DFT results

Compound, Space group, System, Method, Remark, Result
Mg5 Pb1 Pd5 Rh1, P4/mmm, (001) surface plane, r²SCAN, -, adsorption energy of whole H2S in r2SCAN -0.17 eV
Be1 Ge1 O4 Sr1, P6₃, -, HSE, -, computed least direct gap 5.90 eV
Os1 V4, R3̄m, -, r²SCAN, -, mean energy of a set of vacancies 3.04 eV
TaSiAs, P4/nmm, -, DFT-LDA, -, density 10.14 g/cm³; energy above competing phases -43 meV/atom; states at Fermi level 0.24 per eV per atom
CuZn23Mo7TcN32, Cm, no spin, r2SCANh, -, density 6.00 g/cm³
Na2Lu4Si8PN17, Cm, -, r²SCAN, -, net moment 0.00 μB/atom
Au5 Be10 Rh7, Amm2, -, r²SCAN, -, energy of formation -0.48 eV/atom
Bi2 Cl4 S1, P2₁/m, -, r2SCAN+rVV10, -, energy of formation -1.04 eV/atom
Ag1 Ca3 Pd12, Im3̄m, compare: mixture, BEEF-vdW against the same mixture relaxed again, -, energy in BEEF-vdW above the mixture of its competing phases 21 meV per atom
Cu15 Ga1 Pb1 S32 Sn7 Zn8, P1, compare: mixture, RPBE against the same mixture relaxed again, -, energy in RPBE above the mixture of its competing phases 23 meV per atom
Pd5 S1, I4/m, face: (1 0 1), RPBE, on (101), potential of zero charge in RPBE -0.14 V; double layer's capacitance in RPBE 15.0 μF/cm²
Al4 Cd2 Cr3 Te12, P3̄m1, (011̄1) surface plane, r2SCAN+rVV10, -, surface energy 0.52 J/m2
Gd1 O6 Rb3 Sc2, P6₃/mcm, (0001) surface plane, r²SCAN, may be polar, surface energy 2.07 J/m2
Ru2GeSi, Fm-3m, -, r²SCAN, -, shear modulus 98 GPa; Young's modulus 261 GPa
Br1 Mg1 P1 Zn1, Pna2₁, -, HSE, -, net moment 0.00 μB/atom
ordered KIn₀.₅Ga₀.₅Te₂, I4̄2m, -, HSE, -, computed least direct gap 1.80 eV; computed band gap with spin-orbit coupling 1.37 eV
Be1 Ir2 O4, Pnma, (121) surface plane, r²SCAN, -, surface energy 1.78 J/m2
ordered MgIn₀.₂Al₁.₈Te₄, I4̄, -, r2SCAN+rVV10, -, volume 32.5 Å³/atom
Ag1 Ga2 Li1 O4, P3̄m1, -, r²SCAN, -, net moment 0.00 μB/atom
MnSnSi2O6, C2/c, -, r2SCAN+U, -, bulk modulus 105 GPa
Cr1 Fe1 O6 W1, P4₂nm, -, r2SCAN+U, -, energy of formation -2.11 eV/atom
As4 Ga2 Mg1 Sn1, I4̄2m, -, HSE, -, computed least direct gap 1.17 eV; computed band gap with spin-orbit coupling 1.05 eV
Ba1 Sc2 Te4, Pnma, (001) surface plane, r²SCAN, -, surface energy 0.54 J/m2
Al6 Dy5 La1 O18, Pmc2₁, (010) surface plane, r²SCAN, 4f levels left out, ionization energy 6.40 eV
Al4 Co1 Sr1, Cmcm, "(001) surface plane, without spin polarization", r²SCAN, perhaps lowered by a distortion, surface energy 0.91 J/m2
thallous borohydride (TlBH₄), F4̄3m, -, r2SCAN+rVV10, -, volume 12.6 Å³/atom
Hf2 N3 Na1, P6₃/mmc, -, r²SCAN, -, energy of formation -1.57 eV/atom
Ca1 Mg1 Te2, I4̄2d, (101) surface plane, r2SCAN+rVV10, perhaps lowered by a distortion, surface energy 0.50 J/m2
ordered Ga₀.₅Al₀.₅Te, Cm, without spin polarization, r2SCAN+rVV10, -, density 4.66 g/cm³; cohesive energy 3.37 eV/atom
magnesium monoxide (MgO), -, -, G0W0 from r2SCAN, -, "computed excess of the least direct gap over the band gap by G0W0, before the exciton 0.00 eV"
Be7 H4 Te5, P1, -, r2SCAN+rVV10, -, energy above competing phases 8 meV/atom
C6 Na1 Nb9 Se6, P3̄1m, -, r²SCAN, -, net moment 0.00 μB/atom